YNiSi2 (Cmcm), (100) face, no spin by r²SCAN -> surface energy 1.66 J/m2
MnCrSe2 (C2/m), (111) face by r²SCAN -> surface energy 0.61 J/m2
ZnBeSe2 (I-42d), (102) surface by r²SCAN -> surface energy 0.48 J/m2
U8NbMo2Tc (Pmmm), (010) surface by r2SCAN+rVV10 -> surface energy 2.59 J/m2
SrCo2Al9 (P6/mmm), (30-31) face, no spin by r²SCAN -> surface energy 1.47 J/m2
Os2TiAl (P6_3/mmc), (0001) face by r²SCAN -> surface energy 1.80 J/m2
Ti3TcO (P4/mmm), (001) face by r²SCAN -> surface energy 1.59 J/m2
CaNi2Si2 (I4/mmm), (102) surface, no spin by r²SCAN -> surface energy 1.42 J/m2
ZrWCo (Imma), (103) face by r²SCAN -> surface energy 2.61 J/m2
hexagonal GeSe, (10-11) face by r2SCAN+rVV10 -> surface energy 0.42 J/m2
Cs2Sn2Te5 (C2/c), (31-1) face by r2SCAN+rVV10 -> surface energy 0.22 J/m2
Ga3AlSb2As2 (P-4m2), (114) face by r2SCAN+rVV10 -> surface energy 0.74 J/m2
SrCaHgSn (P4/nmm), (101) face by r²SCAN -> surface energy 0.57 J/m2
Ir3Si2 (R-3c), (11-20) face by r²SCAN -> surface energy 1.88 J/m2
(NO)(PF6) (P-1), (001) face by r2SCAN+rVV10 -> surface energy 0.27 J/m2
MoCrC2 (P-6m2), (11-23) surface, no spin by r²SCAN -> surface energy 3.48 J/m2
HgIn2SnP4 (I-42m), (110) face by r²SCAN -> surface energy 0.66 J/m2
Fe2Se3S (P2_1), (012) face, no spin by r2SCAN+rVV10 -> surface energy 1.41 J/m2
BaAg2GeS4 (I-42m), (211) face by r²SCAN -> surface energy 0.48 J/m2
BeSiN2 (Pmc2_1), (010) face by r2SCAN+rVV10 -> surface energy 1.57 J/m2
Zr2N (R-3m), (10-14) face by r2SCAN+rVV10 -> surface energy 1.82 J/m2
NiPd3O8 (C2/m), (100) surface, no spin by r²SCAN -> surface energy 1.07 J/m2
HfF4 (I4/mmm), (001) face by r2SCAN+rVV10 -> surface energy 0.35 J/m2
InAl3As4 (I-42m), (211) face by r²SCAN -> surface energy 0.94 J/m2
Hf2NbHgB4 (R-3m), (0001) face by r²SCAN -> surface energy 1.68 J/m2
WMoC2 (P-6m2), (10-12) face by r²SCAN -> surface energy 3.76 J/m2
Ta3W4GeSi13 (I4mm), (001) face by r2SCAN+rVV10 -> surface energy 2.09 J/m2
PtAu4 (I4/m), (101) face by r²SCAN -> surface energy 1.25 J/m2
YScTe2SeS (P1), (001) face by r²SCAN -> surface energy 0.29 J/m2
WRuSi (Pnma), (012) surface by r²SCAN -> surface energy 2.50 J/m2
MgNbB4 (Pmma), (010) face by r²SCAN -> surface energy 3.12 J/m2
OsB4 (P42/nmc), (110) surface by r²SCAN -> surface energy 2.63 J/m2